Q: What does r2SCAN give for Al₂GaGe₃ (space group P2/m)?
A: The E_form is 0.32 eV per atom.

Task: estimate the r²SCAN+rVV10 result for Cu₆CsP₂ (space group P4/mmm).
Answer: E_form -0.18 eV per atom

Q: What does r2SCAN give for PdSr₂LiH₆ (space group P4/mmm)?
A: The E_form is -0.53 eV per atom.

Task: estimate the r2SCAN result for Pb₉AgCs₃ (space group P6̄2m).
Answer: E_form -0.17 eV per atom

Q: What does r²SCAN+rVV10 give for BiRaO₂Br (space group C2/m)?
A: The E_form is -2.09 eV per atom.

Q: What does r²SCAN+rVV10 give for Na4CuAgSb2 (space group Amm2)?
A: The E_form is -0.39 eV per atom.

Q: What does r2SCAN give for Hg₂CaGe₂ (space group I4/mmm)?
A: The E_form is -0.17 eV per atom.

Q: What does r2SCAN give for MnCoNiGe (space group F-43m)?
A: The E_form is -0.29 eV per atom.

Task: estimate the r2SCAN result for NaTlO (space group P3m1).
Answer: E_form -1.09 eV per atom

Task: estimate the r2SCAN result for rock-salt tin telluride (nonmagnetic calculation).
Answer: E_form -0.26 eV per atom
When SnTe (Fm-3m) is measured, the formation enthalpy is -60.7 kJ/mol, or -0.315 eV/atom (298 K).

Q: What does r2SCAN give for Sc2GaC (space group P63/mmc)?
A: The E_form is -0.62 eV per atom.

Task: estimate the r²SCAN+rVV10 result for Ti2CSb2 (space group P-3m1).
Answer: E_form -0.64 eV per atom

Q: What does r2SCAN give for Ni3HgInS2 (space group R-3m)?
A: The E_form is -0.39 eV per atom.

Q: What does r2SCAN give for Hg₂SrBa₂ (space group P4/mbm)?
A: The E_form is -0.46 eV per atom.

Q: What does r²SCAN+rVV10 give for lithium barium fluoride (LiBaF₃) (space group Pm3̄m)?
A: The E_form is -3.85 eV per atom.

Task: estimate the r2SCAN result for ScTaO3F2 (space group P21/c) (no spin).
Answer: E_form -3.61 eV per atom